First-principles data

Calculations on MgBe4S2Se3 [R3m] with DFT-r2SCAN yield a harmonic average of the effective mass of holes over crystal directions of 0.524 m_0.